Relaxed structures from a DFT study of Re at the coincidence interface of Cu(111) with Si-terminated 3C-SiC(111)

They can include metastable forms and reference structures, such as a clean host or a free molecule. Learned potentials proposed many of the starting structures, and made any amorphous part.

A periodic cell (C36Cu90ReSi36), relaxed in r2SCAN with the first 31 atoms held:
163
Lattice="8.8487 2.1895 0 -6.3205 6.5684 0 0 0 24.6907" pbc="T T T"
Si -6.311 6.565 21.035
Si -2.102 2.193 21.056
Si 0.854 2.906 21.062
Si 3.801 3.646 21.059
Si -4.214 4.379 21.062
Si -1.255 5.106 21.078
Si 1.691 5.828 21.056
Si -3.354 7.295 21.056
Si -0.404 8.031 21.062
C 4.23 1.941 21.624
C 2.111 4.128 21.624
C 5.064 4.869 21.624
C 1.278 1.195 21.674
C 7.186 2.686 21.674
C -0.829 3.401 21.689
C -2.945 5.589 21.689
C 0.008 6.327 21.689
C 2.941 7.057 21.674
Cu 1.317 2.078 23.549
Cu -1.25 2.238 23.498
Cu 6.401 2.279 23.549
Cu -0.014 4.308 23.487
Cu -2.566 4.429 23.487
Cu -3.741 6.535 23.498
Cu 1.226 6.544 23.498
Cu -6.311 6.565 23.499
Cu -1.185 6.579 23.487
Cu 3.686 6.581 23.549
Cu 3.895 2.175 23.578
Cu 2.481 4.3 23.578
Cu 5.029 4.463 23.578
Cu 0.005 1.446 0.899
Cu 2.569 1.45 0.903
Cu 5.115 1.452 0.895
Cu -1.266 3.644 0.875
Cu 1.268 3.611 0.901
Cu 3.811 3.644 0.913
Cu 6.332 3.656 0.91
Cu -5.029 5.849 0.896
Cu -2.49 5.849 0.874
Cu 0.03 5.807 0.874
Cu 2.541 5.811 0.906
Cu 5.062 5.86 0.9
Cu 1.299 8.009 0.896
Cu -1.225 5.095 2.949
Cu -2.471 7.289 2.948
Cu 2.57 7.286 2.95
Cu 1.305 0.721 2.956
Cu -2.497 2.916 2.96
Cu 0.025 2.903 2.96
Cu 2.564 2.897 2.964
Cu 5.093 2.91 2.962
Cu 7.619 2.908 2.959
Cu -3.747 5.109 2.951
Cu 1.297 5.084 2.956
Cu 3.829 5.098 2.966
Cu 0.048 7.28 2.95
Cu -1.224 2.176 5.027
Cu 1.313 2.163 5.022
Cu 3.851 2.169 5.021
Cu 6.367 2.177 5.007
Cu 2.578 4.34 5.008
Cu -2.472 4.366 5.027
Cu 0.051 4.351 5.03
Cu 5.103 4.365 5.025
Cu -1.198 6.549 5.02
Cu 1.319 6.54 5.001
Cu -6.267 6.553 4.998
Cu -3.719 6.559 4.999
Cu 3.85 6.551 4.999
Cu -4.964 5.83 7.022
Cu 2.596 5.779 7.036
Cu 1.314 8.007 7.028
Cu 0.053 1.433 7.064
Cu 2.611 1.437 7.079
Cu 5.13 1.443 7.089
Cu -1.205 3.624 7.111
Cu 1.327 3.597 7.093
Cu 3.856 3.615 7.093
Cu 6.368 3.638 7.09
Cu -2.436 5.822 7.089
Cu 0.074 5.8 7.086
Cu 5.116 5.82 7.084
Cu 1.352 0.734 9.108
Cu 7.63 2.893 9.115
Cu 1.358 5.019 9.149
Cu -3.668 5.111 9.122
Cu 0.073 7.237 9.142
Re 2.624 7.265 9.094
Cu -2.466 2.901 9.177
Cu 0.063 2.872 9.161
Cu 2.626 2.874 9.18
Cu 5.136 2.883 9.183
Cu 3.894 5.045 9.162
Cu -1.164 5.068 9.189
Cu -2.424 7.284 9.167
Cu -6.235 6.532 11.143
Cu -1.215 2.109 11.221
Cu 6.406 2.068 11.223
Cu 1.313 2.176 11.242
Cu 1.427 6.446 11.185
Cu 3.981 6.545 11.173
Cu -3.705 6.596 11.194
Cu 0.094 4.32 11.301
Cu 2.664 4.322 11.326
Cu -2.418 4.363 11.279
Cu -1.146 6.5 11.288
Cu 3.887 2.138 11.375
Cu 5.175 4.322 11.358
Si -4.199 4.375 13.435
Si -1.267 5.116 13.448
Si 0.001 0.024 13.452
Si 2.931 0.739 13.457
Si 0.84 2.94 13.465
Si 3.79 3.657 13.475
Si 6.739 4.361 13.462
Si 1.677 5.844 13.455
Si -0.433 8.009 13.46
C 1.26 1.236 14.125
C 4.206 1.946 14.112
C 7.155 2.664 14.117
C -0.852 3.408 14.107
C 2.106 4.145 14.127
C 5.061 4.865 14.121
C -2.95 5.603 14.111
C -0.006 6.319 14.134
C 2.954 7.064 14.088
Si 1.265 1.225 16.01
Si 4.211 1.947 16.017
Si 7.161 2.67 16.007
Si -0.844 3.406 16.011
Si 2.11 4.14 16.02
Si 5.06 4.863 16.015
Si -2.948 5.599 16.006
Si -0.002 6.323 16.017
Si 2.953 7.059 15.991
C -0.424 1.702 16.63
C 2.53 2.436 16.643
C 5.48 3.161 16.639
C -2.527 3.896 16.638
C 0.421 4.619 16.643
C 3.375 5.359 16.633
C -4.634 6.086 16.626
C -1.685 6.812 16.643
C 1.269 7.538 16.63
Si -0.418 1.702 18.523
Si 2.534 2.431 18.535
Si 5.483 3.162 18.533
Si -2.525 3.895 18.537
Si 0.424 4.617 18.539
Si 3.375 5.353 18.531
Si -4.63 6.081 18.52
Si -1.679 6.811 18.538
Si 1.27 7.539 18.522
C 3.798 3.649 19.148
C -6.315 6.567 19.143
C -2.097 2.191 19.153
C 0.845 2.91 19.157
C -4.213 4.384 19.155
C -1.259 5.107 19.171
C 1.686 5.84 19.153
C -3.368 7.292 19.154
C -0.409 8.028 19.155

A slab (C36Cu91ReSi36, net moment 3.7 μB), relaxed in r2SCAN with the first 31 atoms held:
164
Lattice="8.8487 2.1895 0 -6.3205 6.5684 0 0 0 35.41" pbc="T T F"
Si -2.102 2.193 14.074
Si 0.854 2.906 14.081
Si 3.801 3.646 14.077
Si -4.214 4.379 14.081
Si -1.255 5.105 14.096
Si 1.691 5.828 14.074
Si -6.311 6.565 14.053
Si -3.354 7.295 14.074
Si -0.404 8.031 14.081
C 4.23 1.941 14.643
C 2.111 4.127 14.643
C 5.064 4.869 14.643
C 1.278 1.195 14.693
C 7.186 2.686 14.693
C -0.829 3.401 14.708
C -2.944 5.589 14.708
C 0.008 6.327 14.708
C 2.941 7.057 14.693
Cu -1.25 2.238 16.516
Cu -0.014 4.308 16.505
Cu -2.566 4.429 16.505
Cu -3.741 6.535 16.516
Cu 1.226 6.544 16.516
Cu -6.311 6.565 16.517
Cu -1.185 6.579 16.505
Cu 1.317 2.078 16.568
Cu 3.895 2.175 16.596
Cu 6.401 2.278 16.568
Cu 2.481 4.3 16.596
Cu 5.029 4.463 16.596
Cu 3.686 6.581 16.568
Re -0.835 3.405 4.976
Si 0.003 0.021 6.48
Si -2.085 2.202 6.511
Si 0.832 2.924 6.511
Si 3.801 3.645 6.524
Si -4.18 4.371 6.483
Si -1.251 5.088 6.51
Si 1.675 5.819 6.483
Si -3.361 7.297 6.515
Si -0.414 8.025 6.515
C 1.277 1.219 7.106
C 4.223 1.943 7.119
C 7.166 2.676 7.106
C 2.116 4.128 7.112
C 5.067 4.858 7.112
C -2.935 5.598 7.11
C 0.003 6.324 7.111
C 2.959 7.052 7.058
C -0.835 3.405 7.226
Si 1.272 1.215 9.017
Si 4.224 1.942 9.031
Si 7.172 2.675 9.017
Si 2.113 4.131 9.024
Si 5.067 4.863 9.024
Si -2.938 5.592 9.021
Si 0.008 6.319 9.021
Si 2.959 7.052 8.992
Si -0.835 3.403 9.05
C -0.412 1.696 9.649
C 2.536 2.428 9.644
C 5.489 3.16 9.644
C 3.378 5.353 9.631
C -4.629 6.077 9.626
C -1.675 6.807 9.649
C 1.276 7.538 9.626
C -2.523 3.892 9.659
C 0.431 4.621 9.659
Si -0.411 1.698 11.543
Si 2.537 2.428 11.547
Si 5.489 3.162 11.547
Si 3.377 5.351 11.542
Si -4.627 6.076 11.533
Si 1.275 7.537 11.533
Si -2.524 3.892 11.557
Si 0.431 4.618 11.557
Si -1.673 6.807 11.553
C -2.092 2.188 12.167
C 0.85 2.909 12.17
C 3.801 3.647 12.155
C -4.212 4.382 12.168
C -1.255 5.105 12.185
C 1.691 5.841 12.165
C -6.311 6.563 12.156
C -3.364 7.288 12.162
C -0.404 8.026 12.165
Cu -0.008 1.45 18.612
Cu 2.555 1.457 18.62
Cu 5.098 1.454 18.613
Cu -1.278 3.649 18.587
Cu 1.257 3.617 18.613
Cu 3.802 3.644 18.629
Cu 6.32 3.659 18.621
Cu 0.018 5.813 18.587
Cu 2.531 5.817 18.621
Cu -5.043 5.852 18.612
Cu -2.505 5.853 18.586
Cu 5.051 5.862 18.614
Cu 1.287 8.011 18.612
Cu 1.27 0.724 20.68
Cu -2.525 2.917 20.675
Cu -0.004 2.907 20.672
Cu 2.533 2.909 20.686
Cu 5.068 2.908 20.688
Cu 7.592 2.908 20.681
Cu -3.783 5.112 20.673
Cu -1.257 5.101 20.66
Cu 1.268 5.093 20.674
Cu 3.801 5.103 20.688
Cu -2.513 7.291 20.674
Cu 0.017 7.282 20.672
Cu 2.539 7.289 20.681
Cu -1.264 2.177 22.739
Cu 1.263 2.176 22.741
Cu 3.796 2.176 22.74
Cu 6.327 2.173 22.741
Cu -2.525 4.369 22.735
Cu 0 4.365 22.735
Cu 2.53 4.367 22.74
Cu 5.061 4.367 22.74
Cu -3.786 6.558 22.739
Cu -1.258 6.554 22.735
Cu 1.269 6.552 22.739
Cu 3.798 6.559 22.741
Cu 2.532 8.744 22.744
Cu -0.002 1.448 24.804
Cu 2.527 1.448 24.803
Cu 5.057 1.447 24.805
Cu -1.266 3.637 24.802
Cu 1.263 3.637 24.804
Cu 3.792 3.637 24.803
Cu 6.319 3.636 24.804
Cu -5.055 5.828 24.805
Cu -2.527 5.827 24.803
Cu 0.001 5.825 24.804
Cu 2.529 5.827 24.805
Cu 5.056 5.827 24.804
Cu 1.264 8.014 24.806
Cu 1.259 0.712 26.86
Cu -2.532 2.9 26.861
Cu -0.005 2.901 26.86
Cu 2.525 2.9 26.861
Cu 5.052 2.9 26.862
Cu 7.579 2.899 26.861
Cu -3.795 5.09 26.86
Cu -1.268 5.089 26.861
Cu 1.261 5.089 26.862
Cu 3.789 5.09 26.862
Cu -2.532 7.279 26.861
Cu -0.004 7.277 26.862
Cu 2.527 7.28 26.861
Cu -1.268 2.168 28.902
Cu 1.26 2.17 28.902
Cu 3.788 2.169 28.903
Cu 6.316 2.168 28.903
Cu -2.532 4.358 28.903
Cu -0.003 4.359 28.903
Cu 2.525 4.359 28.904
Cu 5.053 4.357 28.904
Cu -3.797 6.548 28.901
Cu -1.268 6.547 28.904
Cu 1.261 6.548 28.904
Cu 3.789 6.548 28.903
Cu 2.523 8.737 28.902

A slab (C36Cu90ReSi36, net moment 6.5 μB), relaxed in r2SCAN with the first 31 atoms held:
163
Lattice="8.8487 2.1895 0 -6.3205 6.5684 0 0 0 35.41" pbc="T T F"
Si -2.102 2.193 14.074
Si 0.854 2.906 14.081
Si 3.801 3.646 14.077
Si -4.214 4.379 14.081
Si -1.255 5.105 14.096
Si 1.691 5.828 14.074
Si -6.311 6.565 14.053
Si -3.354 7.295 14.074
Si -0.404 8.031 14.081
C 4.23 1.941 14.643
C 2.111 4.127 14.643
C 5.064 4.869 14.643
C 1.278 1.195 14.693
C 7.186 2.686 14.693
C -0.829 3.401 14.708
C -2.944 5.589 14.708
C 0.008 6.327 14.708
C 2.941 7.057 14.693
Cu -1.25 2.238 16.516
Cu -0.014 4.308 16.505
Cu -2.566 4.429 16.505
Cu -3.741 6.535 16.516
Cu 1.226 6.544 16.516
Cu -6.311 6.565 16.517
Cu -1.185 6.579 16.505
Cu 1.317 2.078 16.568
Cu 3.895 2.175 16.596
Cu 6.401 2.278 16.568
Cu 2.481 4.3 16.596
Cu 5.029 4.463 16.596
Cu 3.686 6.581 16.568
Si -2.099 2.188 6.506
Si 0.851 2.918 6.506
Si 3.802 3.646 6.504
Si -4.202 4.375 6.506
Si -1.255 5.106 6.501
Si 1.694 5.834 6.506
Si -6.311 6.565 6.502
Si -3.359 7.295 6.506
Si -0.414 8.023 6.505
C 1.274 1.214 7.109
C 4.223 1.943 7.118
C 7.172 2.673 7.11
C -0.834 3.403 7.114
C 2.116 4.132 7.118
C 5.065 4.863 7.118
C -2.939 5.593 7.114
C 0.009 6.321 7.114
C 2.959 7.051 7.11
Si 1.274 1.214 9.018
Si 4.224 1.943 9.024
Si 7.172 2.673 9.018
Si -0.834 3.403 9.023
Si 2.116 4.132 9.024
Si 5.065 4.863 9.024
Si -2.939 5.593 9.023
Si 0.009 6.321 9.023
Si 2.959 7.051 9.018
C -0.412 1.699 9.637
C 2.537 2.428 9.643
C 5.489 3.16 9.643
C -2.519 3.891 9.647
C 0.429 4.618 9.647
C 3.379 5.351 9.643
C -4.626 6.079 9.636
C -1.674 6.808 9.647
C 1.274 7.539 9.636
Si -0.412 1.7 11.539
Si 2.538 2.428 11.547
Si 5.488 3.161 11.547
Si 3.378 5.349 11.547
Si -4.625 6.078 11.539
Si 1.272 7.538 11.538
Si -2.521 3.892 11.553
Si 0.429 4.616 11.553
Si -1.673 6.808 11.553
C -2.092 2.188 12.164
C 0.85 2.909 12.166
C 3.801 3.646 12.157
C -4.21 4.381 12.166
C -1.255 5.105 12.182
C 1.69 5.839 12.164
C -6.311 6.565 12.155
C -3.363 7.289 12.164
C -0.405 8.026 12.166
Cu -0.009 1.449 18.612
Cu 2.554 1.457 18.621
Cu 5.097 1.454 18.613
Cu -1.28 3.649 18.586
Cu 1.255 3.617 18.612
Cu 3.799 3.644 18.63
Cu 6.319 3.659 18.622
Cu 0.016 5.813 18.587
Cu 2.528 5.813 18.618
Cu -5.047 5.852 18.61
Cu -2.506 5.853 18.587
Cu 5.053 5.863 18.612
Cu 1.286 8.011 18.614
Cu 1.267 0.724 20.68
Cu -2.526 2.917 20.675
Cu -0.006 2.907 20.67
Cu 2.53 2.909 20.688
Cu 5.064 2.907 20.689
Cu 7.588 2.907 20.683
Cu -3.788 5.115 20.669
Cu -1.258 5.102 20.661
Cu 1.266 5.093 20.674
Cu 3.8 5.105 20.684
Cu -2.512 7.29 20.676
Cu 0.015 7.285 20.675
Cu 2.535 7.286 20.677
Cu -1.267 2.18 22.74
Cu 1.258 2.177 22.744
Cu 3.792 2.177 22.745
Cu 6.323 2.176 22.746
Cu -2.53 4.373 22.732
Cu -0.002 4.365 22.736
Cu 2.53 4.368 22.738
Cu 5.061 4.37 22.738
Cu -3.791 6.562 22.738
Cu -1.259 6.555 22.741
Cu 1.266 6.55 22.737
Cu 3.795 6.561 22.736
Cu 2.528 8.743 22.74
Cu -0.009 1.442 24.81
Cu 2.526 1.449 24.806
Cu 5.054 1.448 24.814
Cu -1.273 3.644 24.807
Cu 1.268 3.638 24.811
Cu 3.798 3.637 24.804
Cu 6.315 3.636 24.805
Cu -5.059 5.827 24.798
Cu -2.534 5.837 24.804
Cu -0.002 5.827 24.805
Cu 2.529 5.827 24.797
Cu 5.052 5.831 24.796
Cu 1.257 8.006 24.805
Cu 1.276 0.697 26.874
Cu -2.564 2.898 26.874
Cu 2.553 2.906 26.882
Cu 5.056 2.9 26.874
Cu 7.564 2.877 26.879
Cu -3.797 5.092 26.857
Cu -1.285 5.119 26.879
Cu 1.268 5.12 26.875
Cu 3.785 5.097 26.858
Cu -2.534 7.29 26.873
Cu -0.012 7.279 26.872
Cu 2.529 7.285 26.858
Re -0.009 2.905 26.955
Cu 3.801 2.166 28.937
Cu 6.302 2.166 28.935
Cu -2.545 4.37 28.919
Cu 2.537 4.372 28.922
Cu 5.036 4.357 28.92
Cu -3.784 6.544 28.918
Cu -1.269 6.567 28.935
Cu 1.262 6.57 28.919
Cu 3.789 6.553 28.902
Cu 2.524 8.727 28.919
Cu -1.297 2.159 28.982
Cu 1.284 2.158 28.981
Cu -0.001 4.395 28.981

A slab (C36Cu91ReSi36, net moment 5.6 μB), relaxed in r2SCAN with the first 31 atoms held:
164
Lattice="8.8487 2.1895 0 -6.3205 6.5684 0 0 0 35.41" pbc="T T F"
Si -2.102 2.193 14.074
Si 0.854 2.906 14.081
Si 3.801 3.646 14.077
Si -4.214 4.379 14.081
Si -1.255 5.105 14.096
Si 1.691 5.828 14.074
Si -6.311 6.565 14.053
Si -3.354 7.295 14.074
Si -0.404 8.031 14.081
C 4.23 1.941 14.643
C 2.111 4.127 14.643
C 5.064 4.869 14.643
C 1.278 1.195 14.693
C 7.186 2.686 14.693
C -0.829 3.401 14.708
C -2.944 5.589 14.708
C 0.008 6.327 14.708
C 2.941 7.057 14.693
Cu -1.25 2.238 16.516
Cu -0.014 4.308 16.505
Cu -2.566 4.429 16.505
Cu -3.741 6.535 16.516
Cu 1.226 6.544 16.516
Cu -6.311 6.565 16.517
Cu -1.185 6.579 16.505
Cu 1.317 2.078 16.568
Cu 3.895 2.175 16.596
Cu 6.401 2.278 16.568
Cu 2.481 4.3 16.596
Cu 5.029 4.463 16.596
Cu 3.686 6.581 16.568
Re 1.269 7.534 4.673
Si 0.842 2.919 6.46
Si 3.811 3.655 6.455
Si 1.665 5.943 6.476
Si -3.359 7.285 6.458
Si -0.306 7.991 6.477
Si 2.454 8.675 6.473
Si 6.753 4.351 6.561
Si -1.236 5.124 6.554
Si 4.62 6.569 6.561
C 1.244 1.185 7.01
C 4.26 1.932 7.016
C 2.107 4.169 7.016
C -0.834 3.402 7.099
C 5.065 4.862 7.112
C -2.941 5.593 7.099
C 7.166 2.691 7.213
C -0.006 6.306 7.22
C 2.977 7.045 7.212
Si 1.264 1.204 8.966
Si 4.236 1.939 8.972
Si -0.83 3.402 9.024
Si 2.113 4.145 8.972
Si 5.062 4.86 9.029
Si -2.941 5.597 9.024
Si 7.171 2.672 9.066
Si 0.009 6.32 9.071
Si 2.958 7.051 9.065
C -0.402 1.701 9.641
C 2.537 2.427 9.572
C 5.478 3.156 9.648
C -2.519 3.891 9.641
C 3.375 5.34 9.648
C -4.624 6.089 9.641
C 0.437 4.61 9.651
C -1.682 6.816 9.651
C 1.274 7.538 9.683
Si -0.405 1.702 11.54
Si 2.538 2.428 11.516
Si 5.481 3.158 11.549
Si 3.375 5.342 11.549
Si -4.624 6.085 11.54
Si -2.52 3.892 11.551
Si 0.435 4.611 11.554
Si -1.678 6.814 11.554
Si 1.272 7.538 11.561
C -2.092 2.187 12.16
C 0.856 2.907 12.163
C 3.796 3.641 12.155
C -4.211 4.381 12.162
C -1.254 5.107 12.178
C 1.691 5.836 12.172
C -6.309 6.567 12.162
C -3.364 7.296 12.161
C -0.409 8.027 12.175
Cu -0.008 1.45 18.612
Cu 2.555 1.457 18.62
Cu 5.098 1.454 18.613
Cu -1.278 3.649 18.587
Cu 1.256 3.617 18.613
Cu 3.802 3.644 18.629
Cu 6.32 3.66 18.621
Cu 0.018 5.813 18.586
Cu 2.531 5.817 18.621
Cu -5.043 5.852 18.612
Cu -2.505 5.853 18.587
Cu 5.051 5.863 18.613
Cu 1.287 8.011 18.612
Cu 1.27 0.724 20.68
Cu -2.525 2.917 20.675
Cu -0.004 2.908 20.672
Cu 2.532 2.909 20.686
Cu 5.068 2.909 20.688
Cu 7.591 2.908 20.681
Cu -3.783 5.112 20.673
Cu -1.257 5.101 20.66
Cu 1.268 5.093 20.674
Cu 3.801 5.104 20.688
Cu -2.513 7.291 20.674
Cu 0.017 7.282 20.672
Cu 2.539 7.289 20.681
Cu -1.264 2.177 22.739
Cu 1.263 2.177 22.741
Cu 3.796 2.177 22.74
Cu 6.327 2.173 22.741
Cu -2.525 4.37 22.735
Cu -0.001 4.365 22.735
Cu 2.53 4.367 22.74
Cu 5.061 4.368 22.74
Cu -3.786 6.559 22.739
Cu -1.258 6.555 22.735
Cu 1.269 6.552 22.739
Cu 3.798 6.559 22.741
Cu 2.532 8.744 22.744
Cu -0.002 1.449 24.804
Cu 2.527 1.449 24.803
Cu 5.056 1.448 24.805
Cu -1.266 3.638 24.802
Cu 1.263 3.638 24.804
Cu 3.792 3.638 24.803
Cu 6.319 3.636 24.804
Cu -5.055 5.828 24.805
Cu -2.527 5.828 24.803
Cu 0 5.826 24.804
Cu 2.529 5.827 24.805
Cu 5.056 5.827 24.803
Cu 1.264 8.014 24.806
Cu 1.259 0.713 26.86
Cu -2.532 2.901 26.861
Cu -0.005 2.902 26.86
Cu 2.524 2.901 26.861
Cu 5.052 2.9 26.861
Cu 7.579 2.899 26.861
Cu -3.795 5.091 26.86
Cu -1.268 5.089 26.861
Cu 1.261 5.09 26.862
Cu 3.789 5.09 26.862
Cu -2.532 7.279 26.861
Cu -0.004 7.278 26.862
Cu 2.526 7.28 26.861
Cu -1.268 2.169 28.902
Cu 1.259 2.17 28.902
Cu 3.788 2.169 28.903
Cu 6.316 2.168 28.903
Cu -2.532 4.358 28.903
Cu -0.003 4.359 28.903
Cu 2.525 4.359 28.904
Cu 5.053 4.358 28.904
Cu -3.797 6.548 28.901
Cu -1.268 6.548 28.904
Cu 1.261 6.548 28.903
Cu 3.789 6.548 28.903
Cu 2.523 8.738 28.902

A slab (C36Cu90ReSi36, net moment 5.5 μB), relaxed in r2SCAN with the first 31 atoms held:
163
Lattice="8.8487 2.1895 0 -6.3205 6.5684 0 0 0 35.41" pbc="T T F"
Si -2.102 2.193 14.074
Si 0.854 2.906 14.081
Si 3.801 3.646 14.077
Si -4.214 4.379 14.081
Si -1.255 5.105 14.096
Si 1.691 5.828 14.074
Si -6.311 6.565 14.053
Si -3.354 7.295 14.074
Si -0.404 8.031 14.081
C 4.23 1.941 14.643
C 2.111 4.127 14.643
C 5.064 4.869 14.643
C 1.278 1.195 14.693
C 7.186 2.686 14.693
C -0.829 3.401 14.708
C -2.944 5.589 14.708
C 0.008 6.327 14.708
C 2.941 7.057 14.693
Cu -1.25 2.238 16.516
Cu -0.014 4.308 16.505
Cu -2.566 4.429 16.505
Cu -3.741 6.535 16.516
Cu 1.226 6.544 16.516
Cu -6.311 6.565 16.517
Cu -1.185 6.579 16.505
Cu 1.317 2.078 16.568
Cu 3.895 2.175 16.596
Cu 6.401 2.278 16.568
Cu 2.481 4.3 16.596
Cu 5.029 4.463 16.596
Cu 3.686 6.581 16.568
Re 4.223 1.944 4.978
Si 2.974 0.74 6.512
Si 5.89 1.461 6.512
Si 0.874 2.91 6.483
Si 3.807 3.627 6.515
Si -4.201 4.375 6.517
Si 6.734 4.36 6.483
Si -1.26 5.128 6.482
Si 1.693 5.832 6.518
Si -6.311 6.567 6.515
C 1.276 1.208 7.107
C 7.173 2.667 7.107
C -0.834 3.403 7.065
C 2.12 4.135 7.113
C 5.06 4.863 7.113
C -2.944 5.594 7.112
C 0.013 6.325 7.112
C 2.959 7.051 7.105
C 4.223 1.942 7.229
Si 1.276 1.214 9.017
Si 7.17 2.672 9.017
Si -0.834 3.403 8.997
Si 2.117 4.13 9.024
Si 5.065 4.861 9.024
Si -2.939 5.595 9.022
Si 0.008 6.322 9.022
Si 2.959 7.051 9.022
Si 4.224 1.943 9.052
C -0.413 1.702 9.627
C -2.516 3.89 9.637
C 0.427 4.616 9.636
C 3.379 5.35 9.643
C -4.626 6.079 9.637
C 1.273 7.539 9.638
C 2.533 2.428 9.655
C 5.491 3.162 9.655
C -1.674 6.804 9.66
Si -0.413 1.703 11.534
Si -2.518 3.891 11.547
Si 0.427 4.614 11.547
Si 3.378 5.348 11.547
Si -4.625 6.078 11.539
Si 1.272 7.538 11.539
Si 2.535 2.428 11.552
Si 5.49 3.163 11.552
Si -1.672 6.806 11.557
C -2.09 2.19 12.165
C 0.848 2.91 12.168
C 3.801 3.646 12.16
C -4.208 4.38 12.165
C -1.254 5.103 12.183
C 1.689 5.838 12.162
C -6.312 6.566 12.153
C -3.363 7.289 12.167
C -0.405 8.026 12.17
Cu -0.008 1.449 18.612
Cu 2.555 1.456 18.62
Cu 5.098 1.454 18.613
Cu -1.279 3.648 18.587
Cu 1.256 3.617 18.614
Cu 3.802 3.644 18.628
Cu 6.32 3.659 18.622
Cu 0.018 5.812 18.587
Cu 2.531 5.816 18.62
Cu -5.043 5.851 18.611
Cu -2.504 5.853 18.587
Cu 5.051 5.862 18.613
Cu 1.288 8.011 18.612
Cu 1.27 0.722 20.678
Cu -2.526 2.916 20.676
Cu -0.005 2.905 20.673
Cu 2.533 2.906 20.688
Cu 5.066 2.907 20.689
Cu 7.589 2.906 20.68
Cu -3.782 5.111 20.673
Cu -1.257 5.1 20.661
Cu 1.268 5.091 20.674
Cu 3.8 5.101 20.687
Cu -2.512 7.29 20.675
Cu 0.017 7.281 20.672
Cu 2.539 7.288 20.68
Cu -1.266 2.176 22.74
Cu 1.264 2.174 22.742
Cu 3.796 2.176 22.747
Cu 6.324 2.172 22.741
Cu -2.524 4.371 22.735
Cu 0.001 4.363 22.736
Cu 2.531 4.364 22.739
Cu 5.059 4.367 22.741
Cu -3.785 6.561 22.738
Cu -1.256 6.555 22.736
Cu 1.269 6.55 22.736
Cu 3.799 6.56 22.737
Cu 2.531 8.744 22.741
Cu -0.004 1.443 24.801
Cu 2.53 1.447 24.813
Cu 5.054 1.446 24.814
Cu -1.266 3.634 24.8
Cu 1.269 3.63 24.802
Cu 3.792 3.632 24.813
Cu 6.312 3.63 24.801
Cu -5.055 5.829 24.798
Cu -2.526 5.832 24.801
Cu 0.003 5.822 24.802
Cu 2.532 5.823 24.798
Cu 5.055 5.826 24.801
Cu 1.262 8.01 24.799
Cu -0.003 2.901 26.85
Cu 7.575 2.897 26.846
Cu -3.791 5.09 26.846
Cu 1.263 5.082 26.848
Cu 2.527 7.277 26.846
Cu 1.265 0.715 26.858
Cu -2.531 2.894 26.85
Cu 2.545 2.886 26.896
Cu 5.033 2.886 26.896
Cu -1.271 5.087 26.851
Cu 3.791 5.079 26.859
Cu -2.531 7.299 26.895
Cu -0.011 7.277 26.86
Cu -1.277 2.166 28.897
Cu 1.235 2.167 28.87
Cu 6.34 2.164 28.869
Cu 0.001 4.349 28.899
Cu -2.528 4.363 28.899
Cu 2.514 4.38 28.87
Cu 5.064 4.378 28.872
Cu -3.81 6.525 28.868
Cu -1.254 6.524 28.872
Cu 3.786 6.541 28.897
Cu 1.258 6.551 28.898
Cu 2.53 8.735 28.896
